Crystal; Case; Method; Remark; Result
amorphous Si3N4 with 4.3 NH2 and 4.3 NH per nm²; "methoxo(methyl)bis(methylcyclopentadienyl)hafnium adsorbed on a full inhibitor layer of acetic acid (bound by AcOH + NH2* → C2H3O2* + NH3; 4.3 per nm²), less one molecule per cell,, 1.16 nm² cell"; transition-state theory on r²SCAN+rVV10; "not checked against measurements; one patch of a glass that a learned potential made; the slab has a lower form; with estimated vibrations"; "Arrhenius activation energy of molecular desorption (250 °C) 0.96 eV; log10 of the prefactor of molecular desorption in s⁻¹ (250 °C) 18.8; log10 of the rate constant of molecular desorption in s⁻¹ (150 °C) 7.3; log10 of the rate constant of molecular desorption in s⁻¹ (250 °C) 9.6; log10 of the rate constant of molecular desorption in s⁻¹ (350 °C) 11.0"
amorphous SiO2 with 4.1 OH per nm²; "tricarbonyl(trimethylenemethane)ruthenium adsorbed on a full inhibitor layer of 1,3-dimethylimidazol-2-ylidene (bound by IMe + H* → C5H9N2*; 0.7 per nm²), 1.45 nm² cell"; transition-state theory on ωB97M-V//r²SCAN+rVV10; "not checked against measurements; one patch of a glass that a learned potential made; the slab has a lower form; with estimated vibrations"; "Arrhenius activation energy of molecular desorption (250 °C) 0.63 eV; log10 of the rate constant of molecular desorption in s⁻¹ (150 °C) 10.0; log10 of the rate constant of molecular desorption in s⁻¹ (250 °C) 11.4; log10 of the rate constant of molecular desorption in s⁻¹ (350 °C) 12.4"
bare tungsten(110); "(cyclopentadienyl)tris(dimethylamido)hafnium adsorbed on a full inhibitor layer of thiophene (bound by thiophene → C4H4S*; 2.7 per nm²), 1.48 nm² periodic slab model"; transition-state theory on rev-vdW-DF2//r²SCAN+rVV10; "not checked against measurements; with estimated vibrations"; "Arrhenius activation energy of molecular desorption (250 °C) 0.75 eV; log10 of the rate constant of molecular desorption in s⁻¹ (150 °C) 10.1; log10 of the rate constant of molecular desorption in s⁻¹ (250 °C) 11.8; log10 of the rate constant of molecular desorption in s⁻¹ (350 °C) 13.0"